With PBE0-D3(BJ)//ωB97X-D3(BJ), we obtain for gaseous SiI(NMe2)3 (name: tris(dimethylamino)iodosilane) (remark: not checked against measurements) a vertical ionization energy of 7.76 eV and an AIE of 7.34 eV.

With r2SCAN-D4//ωB97X-D3(BJ), we obtain for gaseous TaBr (name: tantalum monobromide) (remark: not checked against measurements; includes a large, rough spin-orbit shift; a ground state's spin is unsure) a vertical ionization energy of 7.11 eV and an AIE of 7.05 eV.

Calculations on gaseous MoCpCl(CO)2 (name: dicarbonylchloro(cyclopentadienyl)molybdenum) with ωB97M-V//ωB97X-D3(BJ) (remark: not checked against measurements; a ground state's spin is unsure) yield a vertical ionization energy of 7.44 eV, an AIE of 7.02 eV, an E(neutral) − E(anion) with both at the neutral equilibrium geometry of 1.77 eV and an adiabatic electron affinity (AEA) of 2.12 eV.

Calculations on gaseous MnF (name: manganese monofluoride) with CCSD(T)//ωB97X-D3(BJ) (remark: not checked against measurements) yield a vertical ionization energy of 8.16 eV, an AIE of 8.05 eV, an E(neutral) − E(anion) with both at the neutral equilibrium geometry of 1.19 eV, an adiabatic electron affinity (AEA) of 1.22 eV and a vertical electron detachment energy of the anion of 1.27 eV.

With r2SCAN-D4//ωB97X-D3(BJ), we obtain for gaseous AsOF3 (name: trifluorooxoarsenic) (remark: not checked against measurements) a vertical ionization energy of 12.74 eV, an AIE of 12.02 eV, an E(neutral) − E(anion) with both at the neutral equilibrium geometry of 0.49 eV, an adiabatic electron affinity (AEA) of 2.23 eV and a vertical electron detachment energy of the anion of 4.14 eV.

With r2SCAN-D4//ωB97X-D3(BJ), we obtain for gaseous LuBr3 (name: lutetium tribromide) (remark: not checked against measurements) a vertical ionization energy of 9.94 eV, an AIE of 9.83 eV, an E(neutral) − E(anion) with both at the neutral equilibrium geometry of 1.65 eV, an adiabatic electron affinity (AEA) of 1.70 eV and a vertical electron detachment energy of the anion of 1.87 eV.

Calculations on gaseous Ga(NMe2) (name: (dimethylamido)gallium) with PBE0-D3(BJ)//ωB97X-D3(BJ) yield a vertical ionization energy of 7.84 eV.

Calculations on gaseous VH3 (name: vanadium trihydride) with r2SCAN-D4//ωB97X-D3(BJ) (remark: not checked against measurements) yield a vertical ionization energy of 9.39 eV, an AIE (cation rearranges) of 7.07 eV, an E(neutral) − E(anion) with both at the neutral equilibrium geometry of 1.02 eV, an adiabatic electron affinity (AEA) of 1.41 eV and a vertical electron detachment energy of the anion of 1.63 eV.

Calculations on gaseous HNEtMe (name: ethylmethylamine) with B2GP-PLYP-D3(BJ)//ωB97X-D3(BJ) yield a vertical ionization energy of 8.79 eV and an AIE of 8.04 eV.

Calculations on gaseous GaMe2(OH) (name: hydroxodimethylgallium) with r2SCAN-D4//ωB97X-D3(BJ) (remark: not checked against measurements) yield a vertical ionization energy of 9.57 eV and an AIE of 8.91 eV.

Calculations on gaseous InH2F (name: fluorodihydridoindium) with CCSD(T)//ωB97X-D3(BJ) (remark: not checked against measurements) yield a vertical ionization energy of 11.47 eV, an AIE (cation rearranges) of 8.16 eV, an E(neutral) − E(anion) with both at the neutral equilibrium geometry of 0.31 eV, an adiabatic electron affinity (AEA) of 0.86 eV and a vertical electron detachment energy of the anion of 1.72 eV.

With B2GP-PLYP-D3(BJ)//ωB97X-D3(BJ), we obtain for gaseous IrCp(CO)(NCMe) (name: (acetonitrile)(carbonyl)(cyclopentadienyl)iridium) (remark: not checked against measurements) a vertical ionization energy of 6.27 eV, an AIE of 6.17 eV, an AEA (anion consists of loosely bound fragments) of 0.45 eV and an anion VDE (anion is a weakly bound complex of fragments) of 2.42 eV.

Calculations on gaseous ZrMeF2 (name: difluoro(methyl)zirconium) with r2SCAN-D4//ωB97X-D3(BJ) (remark: not checked against measurements) yield a vertical ionization energy of 7.55 eV, an AIE of 7.20 eV, an E(neutral) − E(anion) with both at the neutral equilibrium geometry of 0.58 eV, an adiabatic electron affinity (AEA) of 0.64 eV and a vertical electron detachment energy of the anion of 0.69 eV.

Calculations on gaseous LaF3 (name: lanthanum trifluoride) with CCSD(T)//ωB97X-D3(BJ) yield a vertical ionization energy of 12.98 eV and an AIE of 11.95 eV.

With PBE0-D3(BJ)//ωB97X-D3(BJ), we obtain for gaseous SiHCl (name: chlorosilylene) a vertical ionization energy of 9.33 eV and an AIE of 9.00 eV.

Calculations on gaseous SiCl2(CO) (name: carbonyldichlorosilicon) with PBE0-D3(BJ)//ωB97X-D3(BJ) (remark: not checked against measurements) yield a vertical ionization energy of 9.45 eV, an AIE of 8.47 eV, an E(neutral) − E(anion) with both at the neutral equilibrium geometry of 0.59 eV, an adiabatic electron affinity (AEA) of 1.64 eV and a vertical electron detachment energy of the anion of 2.06 eV.

With B2GP-PLYP-D3(BJ)//ωB97X-D3(BJ), we obtain for gaseous AlMe(OAc) (name: (acetato)(methyl)aluminium) (remark: not checked against measurements) a vertical ionization energy of 7.04 eV, an AIE of 5.94 eV, an E(neutral) − E(anion) with both at the neutral equilibrium geometry of 0.38 eV, an adiabatic electron affinity (AEA) of 0.81 eV and a vertical electron detachment energy of the anion of 1.28 eV.

Calculations on gaseous NBr2 (name: nitrogen dibromide) with PBE0-D3(BJ)//ωB97X-D3(BJ) (remark: not checked against measurements) yield a vertical ionization energy of 9.79 eV, an AIE of 9.62 eV, an E(neutral) − E(anion) with both at the neutral equilibrium geometry of 1.72 eV, an AEA (anion consists of loosely bound fragments) of 2.27 eV and an anion VDE (anion is a weakly bound complex of fragments) of 3.89 eV.

Calculations on gaseous GaCl(NEtMe) (name: chloro(ethylmethylamido)gallium) with PBE0-D3(BJ)//ωB97X-D3(BJ) (remark: not checked against measurements) yield a vertical ionization energy of 8.22 eV, an E(neutral) − E(anion) with both at the neutral equilibrium geometry of 1.51 eV, an adiabatic electron affinity (AEA) of 2.25 eV and a vertical electron detachment energy of the anion of 2.82 eV.

With PBE0-D3(BJ)//ωB97X-D3(BJ), we obtain for gaseous MoF5Cl (name: chloropentafluoromolybdenum) (remark: not checked against measurements) a vertical ionization energy of 12.77 eV, an AIE of 11.50 eV, an E(neutral) − E(anion) with both at the neutral equilibrium geometry of 3.85 eV, an adiabatic electron affinity (AEA) of 4.26 eV and a vertical electron detachment energy of the anion of 4.61 eV.

Calculations on gaseous RuH(PF3)4 (name: hydridotetrakis(trifluorophosphine)ruthenium) with PBE0-D3(BJ)//ωB97X-D3(BJ) (remark: not checked against measurements) yield a vertical ionization energy of 8.12 eV, an AIE of 7.30 eV, an E(neutral) − E(anion) with both at the neutral equilibrium geometry of 2.36 eV, an adiabatic electron affinity (AEA) of 3.37 eV and a vertical electron detachment energy of the anion of 4.57 eV.

With ωB97M-V//ωB97X-D3(BJ), we obtain for gaseous Rh(CO)3(NO) (name: tricarbonyl(nitrosyl)rhodium) (remark: not checked against measurements; the double hybrid and the other functionals disagree) a vertical ionization energy of 8.70 eV and an adiabatic electron affinity (AEA) of 1.54 eV.

With B2GP-PLYP-D3(BJ)//ωB97X-D3(BJ), we obtain for gaseous P(OMe)2 (name: dimethoxophosphorus) (remark: not checked against measurements) a vertical ionization energy of 7.53 eV, an AIE of 6.41 eV, an E(neutral) − E(anion) with both at the neutral equilibrium geometry of 0.19 eV, an adiabatic electron affinity (AEA) of 0.48 eV and a vertical electron detachment energy of the anion of 0.71 eV.

With B2GP-PLYP-D3(BJ)//ωB97X-D3(BJ), we obtain for gaseous AlCl(SMe) (name: chloro(methanethiolato)aluminium) (remark: not checked against measurements) a vertical ionization energy of 8.13 eV, an AIE of 7.21 eV, an E(neutral) − E(anion) with both at the neutral equilibrium geometry of 1.47 eV, an adiabatic electron affinity (AEA) of 2.00 eV and a vertical electron detachment energy of the anion of 2.41 eV.